Computed values

At the r2SCAN level, Na$_3$PaS$_4$ in P2/c, monoclinic shows a hole mass (at 3° from [101]) of 1.7 m_e, a hole mass (along b) of 2.3 m_e and a hole mass (at 2° from [10−1]) of 16 m_e.
According to r²SCAN+rVV10, As$_3$LaZn$_3$ in P6$_3$/m, hexagonal has a hole mass (in the ab plane) of 0.57 m_e and a hole mass (along c) of 0.13 m_e.
At the r²SCAN+rVV10 level, C$_{13}$H$_{16}$N$_6$O in P$\bar{1}$, triclinic shows a hole mass (at 18° from [1−11]) of 2.0 m_e, a hole mass (at 19° from b) of 5.3 m_e and a hole mass (at 29° from the normal to the bc plane) of 10 m_e.
According to r²SCAN+rVV10, CsLi$_2$P in R$\bar{3}$m, rhombohedral has a hole mass (in the ab plane) of 0.47 m_e and a hole mass (along c) of 8.8 m_e.